DFT results

Compound	Symmetry	Case	Method	Remark	Result
Hg2Zn3S2Te3 (010) surface	Imm2, no. 44	4.2 Å thin film	PBEsol	-	ionization energy 4.71 eV
MgAsTe2Br	C2/m, no. 12	-	AM05	-	conduction-band effective mass 0.23 m_0
W2Mo2Si6GeC9	Pm	close pair	PBEsol	doubtful: the cell's symmetry or starting geometry may have kept it from a lower structure	energy change ΔE on forming the pair from isolated defects -0.953 eV
Ca2SiO4 (001) surface	C2/c, no. 15	5.9 Å thin film	rigid-ion Morse (force field)	-	γ_surf 0.90 J/m2
MgPb4Se5	C2/m, no. 12	-	HSE06	-	average distance from Pb to its 6 nearest neighbors 3.077 Å
Ca6SiGeO2	Fm-3m	-	PBEsol	-	cell volume per atom 20.4 Å³/atom
YNi4Ga6	P-6m2, no. 187	neutral Ni vacancy (9-fold site), 33-atom simulation cell, with respect to the elemental phases	r2SCAN	-	E_form 0.78 eV
La2Ni3Pd2Au2	Fmm2, no. 42	-	HSE06	-	cell volume per atom 17.7 Å³/atom